Computed values

α-cristobalite SiO2(101) slab bearing 4.9 single silanols (≡Si-OH) per square nanometer of surface, band of the Mo-Cl stretch of Cl bonded to Mo (one mode per cell) at the reacting site after the step O-MoCl4* + BEt3 → O-MoEtCl3* + BEt2Cl (earlier: MoCl5 binds at O-H and loses Cl as HCl), simulation cell of 1.6 nm² by rev-vdW-DF2 (remark: such values missed their lab check in r2SCAN+rVV10; the product may have lower forms; less sure, as it couples to atoms that were held) -> ω_harm 327 cm-1